- vacuum-separated ZrO2 (100) slab containing 6 cation planes and constructed from the non-centrosymmetric orthorhombic structure (space group Pca2_1), polar axis c, 1×2 cell, bare, doped with 2 Y for Zr and 1 O vacancy per 51 Å² cell, dopants in the middle layers: PBEsol on r2SCAN+rVV10 geometries (remark: not checked against measurements; the doped film is only metastable) ΔE_sol (host + bixbyite Y2O3 → doped host + monoclinic ZrO2) 0.531 eV per Y, magnitude of the doping-induced change in the vacuum-level step 0.30 eV
- free-standing α-Al2O3(01-12) slab (corundum, R-3c) with 8 cation layers, indexed on a 4.8 × 4.8 × 13.0 Å cell, 2×2 cell, bare, doped with 1 Y for Al per 97 Å² cell, dopants in the middle layers: r2SCAN on r2SCAN+rVV10 geometries (remark: not checked against measurements) solution energy (taking up bixbyite Y2O3 and giving off corundum) 2.591 eV per Y, magnitude of the doping-induced change in the vacuum-level step 0.20 eV
- vacuum-separated HfO2 (001) slab containing 6 cation planes and constructed from the non-centrosymmetric orthorhombic structure (space group Pca2_1), polar axis c, 1×2 cell, with 2 × (OH⁻ added on the positive face and H⁺ added on the negative face), doped with 1 Y for Hf and 1 interstitial H per 52 Å² cell, dopants in the middle layers: one-shot HSE06 on r2SCAN+rVV10 orbitals and geometries (remark: not checked against measurements; includes a lasting rearrangement of the host) solution energy (taking up bixbyite Y2O3 and H2O and giving off monoclinic HfO2) 0.050 eV per Y
- a free-standing (001) film of 6 cation layers cut from polar orthorhombic (Pca21) Hf0.5Zr0.5O2, polar axis c, Hf and Zr in alternate planes, 1×2 cell, with 2 × (OH⁻ added on the positive face and H⁺ added on the negative face), doped with 2 Y for Hf and 1 O vacancy per 53 Å² cell, dopants in the middle layers: PBEsol on r2SCAN+rVV10 geometries (remark: not checked against measurements; the doped film is only metastable; includes a lasting rearrangement of the host) ΔE_sol (host + bixbyite Y2O3 → doped host + monoclinic HfO2) -0.055 eV per Y